First-principles data

hydroxylated α-cristobalite SiO2(101) (single silanols, 4.9 OH/nm²), band of the bend of OH bonded to Si (mixed with the Si-O stretch of OH bonded to Si; the lower in wavenumber of 2 such; one mode per cell) at the reacting site after the step O-HfCl3* + H2O2 → O-HfCl2(OOH)* + HCl (earlier: HfCl4 binds at O-H and loses Cl as HCl), lateral cell size 1.6 nm² / r²SCAN+rVV10 (remark: the product may have lower forms) / weight of the assigned motion in the band: 68 %